Within rev-vdW-DF2 on r²SCAN+rVV10 geometries, one tungsten atom on an unsupported hexagonal BN monolayer with a 21.8° tilt boundary of five- and seven-membered rings, with N-N bonds (remark: the same calculation in r2SCAN+rVV10 missed its lab check; the highest hop lies on one face, not in the crossing) is found to have an ETS (through-sheet penetration, free atom = 0) of -0.03 eV and an energy difference between the penetration transition state and an adatom on the pristine sheet, positive if the transition state is higher of 0.32 eV.
Within HSE06+rVV10 on r²SCAN+rVV10 geometries, one W atom on a free-standing trigonal-prismatic (1H) MoS2 monolayer missing one S atom from its upper face (remark: the same calculation in r2SCAN+rVV10 missed its lab check) is found to have an ETS (through-sheet penetration, free atom = 0) of -2.08 eV and an energy difference between the penetration transition state and an adatom on the pristine sheet, positive if the transition state is higher of -0.24 eV.
Within rev-vdW-DF2 on r²SCAN+rVV10 geometries, single Rh adatom on a free-standing pristine GaS monolayer (remark: the same calculation in r2SCAN+rVV10 missed its lab check; may not be converged) is found to have an ETS (through-sheet penetration, free atom = 0) of -2.59 eV.
one O atom on free-standing graphene with a single C vacancy was studied in RPBE-D3(0) on r²SCAN+rVV10 geometries (remark: r2SCAN+rVV10 missed the one such barrier measured; the top is no saddle, but the path's highest minimum; partly strain, at r2SCAN+rVV10's lattice constant), where its relative energy ΔE at the permeation TS (vs. free atom) equals -7.23 eV, its energy relative to ½ O2 (at the transition state for passing through) equals -4.35 eV and its energy relative to an adatom on the pristine sheet (at the transition state for passing through) equals -5.41 eV.
Within rev-vdW-DF2 on r²SCAN+rVV10 geometries, one Ag atom on free-standing pristine monolayer 1T-PtS2 (remark: the same calculation in r2SCAN+rVV10 missed its lab check; the highest hop lies on one face, not in the crossing) is found to have an ETS (through-sheet penetration, free atom = 0) of 1.78 eV.
one O atom on free-standing pristine monolayer h-BN was studied in rev-vdW-DF2 on r²SCAN+rVV10 geometries (remark: r2SCAN+rVV10 missed the one such barrier measured; bonds of the sheet break open; partly strain, at r2SCAN+rVV10's lattice constant), where its relative energy ΔE at the permeation TS (vs. free atom) equals 1.63 eV and its energy relative to ½ O2 (at the transition state for passing through) equals 4.69 eV.
W single atom on freestanding graphene with a one-hexagon pore whose 6 edge atoms are singly passivated by F was studied in r²SCAN+rVV10 (remark: this method missed its lab check; the highest hop lies on one face, not in the crossing), where its ETS (through-sheet penetration, free atom = 0) equals -0.18 eV, its transition-state energy of through-layer migration, bulk tungsten as reference equals 8.17 eV and its energy difference between the penetration transition state and an adatom on the pristine sheet, positive if the transition state is higher equals 0.41 eV.
Within RPBE on r²SCAN+rVV10 geometries, single Mg atom on freestanding pristine monolayer SnS2 in the 1T phase (remark: the same calculation in r2SCAN+rVV10 missed its lab check; may not be converged) is found to have an ETS (through-sheet penetration, free atom = 0) of 0.93 eV.
Within rev-vdW-DF2 on r²SCAN+rVV10 geometries, single Nb atom on Se-deficient freestanding monolayer 1T-HfSe2, one Se atom removed from the top surface (remark: the same calculation in r2SCAN+rVV10 missed its lab check; may not be converged) is found to have an ETS (through-sheet penetration, free atom = 0) of -3.36 eV.
one F atom on ML h-BN (freestanding, no defects) was studied in rev-vdW-DF2 on r²SCAN+rVV10 geometries (remark: r2SCAN+rVV10 missed the one such barrier measured; bonds of the sheet break open; partly strain, at r2SCAN+rVV10's lattice constant), where its relative energy ΔE at the permeation TS (vs. free atom) equals 3.41 eV and its energy relative to ½ F2 (at the transition state for passing through) equals 4.59 eV.
one Mg atom on a free-standing pristine MoSe2 monolayer with the trigonal prismatic 1H structure was studied in RPBE on r²SCAN+rVV10 geometries (remark: the same calculation in r2SCAN+rVV10 missed its lab check; the saddle is unconfirmed), where its ETS (through-sheet penetration, free atom = 0) equals 3.69 eV.
single Cr atom on Se-deficient freestanding monolayer 1T-HfSe2, one Se atom removed from the top surface was studied in rev-vdW-DF2 on r²SCAN+rVV10 geometries (remark: the same calculation in r2SCAN+rVV10 missed its lab check; may not be converged), where its ETS (through-sheet penetration, free atom = 0) equals -1.17 eV and its energy difference between the penetration transition state and an adatom on the pristine sheet, positive if the transition state is higher equals 1.26 eV.
single Rh atom on freestanding 1T-PtSe2 monolayer with two Se vacancies at nearest sites on opposite faces was studied in HSE06+rVV10 on r²SCAN+rVV10 geometries (remark: the same calculation in r2SCAN+rVV10 missed its lab check), where its ETS (through-sheet penetration, free atom = 0) equals -3.13 eV and its energy difference between the penetration transition state and an adatom on the pristine sheet, positive if the transition state is higher equals -0.65 eV.
single Mn atom on freestanding 1T-PtS2 monolayer with two S vacancies at nearest sites on opposite faces was studied in r²SCAN+rVV10 (remark: this method missed its lab check; the empty opening is metastable), where its ETS (through-sheet penetration, free atom = 0) equals -3.11 eV, its transition-state energy of through-layer migration, bulk manganese as reference equals 0.35 eV and its energy difference between the penetration transition state and an adatom on the pristine sheet, positive if the transition state is higher equals -0.23 eV.
Within RPBE on r²SCAN+rVV10 geometries, single Fe atom on Se-deficient freestanding monolayer 1T-PtSe2, one Se atom removed from the top surface (remark: the same calculation in r2SCAN+rVV10 missed its lab check; an electronic state is unsure) is found to have an ETS (through-sheet penetration, free atom = 0) of -2.01 eV and an energy difference between the penetration transition state and an adatom on the pristine sheet, positive if the transition state is higher of -0.38 eV.
one Sr atom on suspended single-layer 1H-TaS2 containing one Ta vacancy was studied in RPBE on rev-vdW-DF2 geometries (remark: the same calculation in r2SCAN+rVV10 missed its lab check; the highest hop lies on one face, not in the crossing), where its ETS (through-sheet penetration, free atom = 0) equals -3.55 eV and its energy difference between the penetration transition state and an adatom on the pristine sheet, positive if the transition state is higher equals 0.56 eV.
Within HSE06+rVV10 on r²SCAN+rVV10 geometries, isolated K atom on defective free-standing ML GaS (one V_S, upper face) (remark: the same calculation in r2SCAN+rVV10 missed its lab check; may not be converged) is found to have an ETS (through-sheet penetration, free atom = 0) of 1.49 eV and an energy difference between the penetration transition state and an adatom on the pristine sheet, positive if the transition state is higher of 2.71 eV.
one Ni atom on a free-standing trigonal-prismatic (1H) MoS2 monolayer missing two adjacent S atoms from its upper face was studied in RPBE on r²SCAN+rVV10 geometries (remark: the same calculation in r2SCAN+rVV10 missed its lab check; the top is a crossing of two electronic states), where its ETS (through-sheet penetration, free atom = 0) equals -0.44 eV and its energy difference between the penetration transition state and an adatom on the pristine sheet, positive if the transition state is higher equals 2.21 eV.
one Au adatom on free-standing graphene with a H-saturated four-atom hole (one C and its three neighbours removed), one H per each of 6 edge atoms was studied in HSE06+rVV10 on r²SCAN+rVV10 geometries (remark: the same calculation in r2SCAN+rVV10 missed its lab check; the highest hop lies on one face, not in the crossing), where its ETS (through-sheet penetration, free atom = 0) equals 0.28 eV and its energy difference between the penetration transition state and an adatom on the pristine sheet, positive if the transition state is higher equals 0.59 eV.
one Ta atom on a free-standing pristine MoSe2 monolayer with the trigonal prismatic 1H structure was studied in HSE06+rVV10 on r²SCAN+rVV10 geometries (remark: the same calculation in r2SCAN+rVV10 missed its lab check; the top is a crossing of two electronic states; the highest hop lies on one face, not in the crossing), where its ETS (through-sheet penetration, free atom = 0) equals -2.06 eV.
Within r²SCAN+rVV10, one Ga atom on unsupported monolayer h-BN with a four-atom pore (one B and its three neighbours missing) (remark: this method missed its lab check; the top is a crossing of two electronic states) is found to have an ETS (through-sheet penetration, free atom = 0) of 1.30 eV, a transition-state energy of through-layer migration, bulk gallium as reference of 4.33 eV and an energy difference between the penetration transition state and an adatom on the pristine sheet, positive if the transition state is higher of 1.62 eV.
one Hf atom on a free-standing trigonal-prismatic (1H) NbS2 monolayer missing one S atom from its upper face was studied in rev-vdW-DF2 (remark: the same calculation in r2SCAN+rVV10 missed its lab check), where its ETS (through-sheet penetration, free atom = 0) equals -5.12 eV, its transition-state energy of through-layer migration, bulk hafnium as reference equals 1.36 eV and its energy difference between the penetration transition state and an adatom on the pristine sheet, positive if the transition state is higher equals 2.60 eV.
one N atom on ML h-BN (freestanding, no defects) was studied in RPBE-D3(0) on r²SCAN+rVV10 geometries (remark: r2SCAN+rVV10 missed the one such barrier measured; bonds of the sheet break open; changing places with one of the sheet's atoms may be far easier; changing places with one of the sheet's atoms is probably far easier; partly strain, at r2SCAN+rVV10's lattice constant), where its relative energy ΔE at the permeation TS (vs. free atom) equals 1.86 eV and its energy relative to ½ N2 (at the transition state for passing through) equals 6.89 eV.
Within r²SCAN+rVV10, one Nb adatom on free-standing monolayer h-BN with a tetravacancy (one N and its three neighbours removed) with O substituted at all 6 rim sites (remark: this method missed its lab check; the top is a crossing of two electronic states) is found to have an ETS (through-sheet penetration, free atom = 0) of -0.42 eV, a transition-state energy of through-layer migration, bulk niobium as reference of 6.34 eV and an energy difference between the penetration transition state and an adatom on the pristine sheet, positive if the transition state is higher of 0.51 eV.
Within HSE06+rVV10 on r²SCAN+rVV10 geometries, single Mo atom on S-deficient freestanding monolayer 1T-PtS2, one S atom removed from the top surface (remark: the same calculation in r2SCAN+rVV10 missed its lab check) is found to have an ETS (through-sheet penetration, free atom = 0) of -1.71 eV and an energy difference between the penetration transition state and an adatom on the pristine sheet, positive if the transition state is higher of -0.24 eV.